* amorphous InGaZnO_x (In/Ga/Zn molar ratio 5/1/6), In atom (bonded to 4 O; to 5 O without the defect; 2.35 Å from the defect) at an O vacancy (charge 0; the missing O was bonded to 3 In and 1 Zn; nearest metals Zn at 1.6 Å, In at 2.1 Å, In at 2.3 Å, In at 2.8 Å and In at 2.9 Å): LAK on r2SCAN geometries (remark: such values missed their lab check, which had only other elements; a learned potential made the glass) ¹¹⁵In NMR quadrupolar coupling parameter C_Q 260 MHz
* amorphous InGaZnO_x (In/Ga/Zn molar ratio 4/1/1), In atom (bonded to 5 O at 2.07 to 2.44 Å), quenched structure 6, no defects: LAK on r2SCAN geometries (remark: such values missed their lab check, which had only other elements; a learned potential made the glass) ¹¹⁵In NMR quadrupolar coupling parameter C_Q 176 MHz